Calculated properties

Crystal, Symmetry, Case, Theory, Median mean free path of heat-carrying phonons [nm], Median vg (heat carriers) [km/s], τ_median of heat-conducting phonons [ps]
SrCu2O3, Cmmm, at 600 K, r²SCAN, 7.8, 3.2, 2.6
Ag2TeO4, C2/m, at 300 K, r²SCAN, 7.1, 2.7, 2.5
Sr2CuZnO2Se2, P3m1, at 300 K, r²SCAN, 18, 1.9, 8.9
SrCoAs2O7, "P21/c, monoclinic", at 600 K, r²SCAN+U, 12, 2.5, 4.2
Ta2O5, "Pmmn, orthorhombic", at 600 K, r²SCAN, 5.7, 4.1, 1.5
Ag2MnInS4, "I-4, tetragonal", at 300 K, r²SCAN, 60, 1.7, 28
Sr2FeF6, P21/c, at 300 K, r²SCAN+U, 11, 2.1, 4.5
MgZn2CrN4, "Pmn21, orthorhombic", at 300 K, r²SCAN, 230, 3.5, 66